| crystal | case | functional | remark | segregation energy from the film's middle (negative if favorable) [eV per Ca] |
|---|---|---|---|---|
| wurtzite ZnO (0001) slab model (space group P63mc, 7 cation layers, no substrate) | 2×2 periodicity with 2 × (OH⁻ on the positive-polarization face + H⁺ on the negative-polarization face), Ca_Zn doping of 1 per 36 Å² cell in the outermost cation layer at the negative-polarization face | r2SCAN on r2SCAN+rVV10 geometries | the same calculation in r2SCAN+rVV10 missed its lab check | -0.168 |
| freestanding Hf$_{0.5}$Zr$_{0.5}$O$_{2}$ membrane with (100) faces and 6 cation layers, derived from the polar oIII polymorph (Pca2_1) | polarization along c, layer-ordered Hf/Zr, 1×2 surface cell, clean faces, 1 Ca on Hf sites and 1 O vacancy per 51 Å², dopants in the surface cation layer on the side whose vacuum level was lower in the undoped film | PBEsol on r2SCAN+rVV10 geometries | the same calculation in r2SCAN+rVV10 missed its lab check; the doped film is only metastable with the dopants in the middle; includes a rearrangement of a face with the dopants in the middle | -1.316 |